Simulation summary

- cubic hafnium(IV) silicate in F-43m, #216: SCAN m<sub>e</sub>* 0.64 m₀
- orthorhombic TiSi<sub>2</sub>O<sub>6</sub> in C222, #21: DFT-PBE (remark: doubtful) m<sub>e</sub>* 3.13 m₀
- rhombohedral ordered BiSbS<sub>1.5</sub>Se<sub>1.5</sub> in R3m, #160, +1% uniaxial strain parallel to [1-100]: PBE+D3(BJ) m<sub>e</sub>* 0.19 m₀
- monoclinic ordered Ta<sub>0.5</sub>Nb<sub>0.5</sub>N in C2, #5, -3.6% uniaxial deformation along [100], cell otherwise fixed: revTPSS (remark: doubtful) m<sub>e</sub>* 0.46 m₀